Simulation summary

Formula  Symmetry  Case  Method  Remark  Surface formation energy [J/m2]
hexagonal Sc3Os3Ge2B  P-6, #174  (21-31) surface plane  r2SCAN  -  2.05
Ti3Ru2OsP3  Amm2  (122) surface  r²SCAN+rVV10  -  2.18
tetragonal NaScSi  P4/nmm, #129  (001) surface plane  r2SCAN  -  0.27
orthorhombic TcBr3  Pmmn, #59  (011) surface plane  r²SCAN+rVV10  -  0.13
tetragonal CuAlAs2  P-42_1m, #113  (102) surface plane  r2SCAN  -  0.70
monoclinic Ge2As3P  Cm, #8  (001) surface plane  r2SCAN  -  0.08
orthorhombic Zn4Ga2As3I5  Pmm2, #25  (010) surface plane  r2SCAN  -  0.15
rhombohedral CsW3Br3Cl4  R3, #146  (10-14) surface plane  r2SCAN  perhaps lowered by a distortion  0.09